Simulation summary

Within r²SCAN+rVV10, BaCdS2 (barium cadmium sulfide) (space group Pnma, No. 62) is found to have a mean electron effective mass of 0.35 electron masses. C11H12N4O (space group C2/c, No. 15) was studied in r²SCAN+rVV10, where its mean electron effective mass equals 5.90 electron masses. SrFeTeO6 (space group C2) was studied in r²SCAN+U, where its mean electron effective mass equals 2.50 electron masses. Within DFT (r2SCAN), SrYAlS4 (strontium yttrium aluminum sulfide) (space group P21/m, No. 11) is found to have a mean electron effective mass of 0.58 electron masses. Within DFT (r2SCAN), Rb2Cu2TiS4 (rubidium copper titanium sulfide) (space group P42/mcm, No. 132) is found to have a mean electron effective mass of 1.20 electron masses. Within DFT (r2SCAN), Be2Cm2GeO7 (space group P-421m, No. 113) is found to have a mean electron effective mass of 0.46 electron masses. Within r²SCAN+U, Gd2V2O7 (gadolinium vanadium oxide) (space group P-1, No. 2) is found to have a mean electron effective mass of 8.40 electron masses. Within DFT (r2SCAN), CuHgF4 (copper mercury fluoride) (space group I4/mcm, No. 140) is found to have a mean electron effective mass of 0.47 electron masses. Within DFT (r2SCAN), Na3U2TaN6 (space group C2/m) is found to have a mean electron effective mass of 1.50 electron masses. Within DFT (r2SCAN), Na2Y3(TeO3)4Cl3 (space group C2/c, No. 15) is found to have a mean electron effective mass of 1.60 electron masses. Within r²SCAN+rVV10, RbCdPdBr6 (space group C2) is found to have a mean electron effective mass of 15.00 electron masses. SbBO4 (space group I41/amd) was studied in DFT (r2SCAN), where its mean electron effective mass equals 0.31 electron masses.